Task: estimate the r²SCAN+rVV10 result for trigonal MnAuNbS₄ [P3m1].
Answer: volume 18 Å³ per atom

Q: What does r2SCAN give for monoclinic In₅C₃ [C2]?
A: The volume is 21 Å³ per atom.